Computed values

With rev-vdW-DF2, we obtain for a freestanding sheet of lead selenite (PbSeO3) (space group P2_1/m, no. 11) (1L nanosheet) a mean NN distance of 1.848 Å, a distance between the outermost atomic planes of 2.684 Å, a lattice parameter a of 5.899 Å and a lattice constant b of 6.760 Å.
Calculations on a freestanding sheet of Mn2PAsS6 (space group Cm, no. 8) (1L nanosheet) with rev-vdW-DF2 (remark: doubtful) yield a CBM depth below vacuum of 4.89 eV.